Computed values

compound	space group	system	method	result
Pb2SnS2Se	P1	Cl substituting for Se (next to 3 Pb and 3 Sn), 1 in 6	PET-MAD-S 1.6 (machine-learned potential)	substitution energy -0.48 eV
alpha-FeSi2	-	iridium replacing silicon (IrSi), 1 out of 16	HSE06	substitution energy 0.62 eV
(110) Hf3Zn2In surface	P4/mmm, No. 123	8.5 Å thick film	HSE06	average DOS within approximately ±0.2 eV of the Fermi level 0.696 states/eV per atom
TiSnSSe3	Pm, No. 6	ultrathin sheet, 2-layer-thick film	LDA	WF 6.02 eV